Calculated properties

Within r2SCAN meta-GGA, Ta5GaSi2 (I4/mcm) is found to have a PDOS(E$_F$) of tantalum 5d orbitals per eV per atom of Ta of 0.28, a PDOS(E$_F$) of gallium 4s orbitals per eV per atom of Ga of 0.004, a PDOS(E$_F$) of gallium 4p orbitals per eV per atom of Ga of 0.034 and a PDOS(E$_F$) of silicon 3p orbitals per eV per atom of Si of 0.052.